DFT results

low-density a-InGaZnO4 (ρ = 5.24 g/cm³), 13 non-hydroxyl O atoms (those within 4 Å of the defect) at interstitial H (charge +1; as a hydroxyl; nearest metals In at 2.6 Å, Zn at 2.6 Å, Ga at 2.7 Å, In at 2.8 Å and Zn at 2.8 Å) / r2SCAN (remark: not checked against measurements; a learned potential made the glass; without the cell's charged background, about 0.2 eV higher per unit of positive charge) / mean O 1s ΔBE (initial state, same atoms, defective minus defect-free): 0.11 eV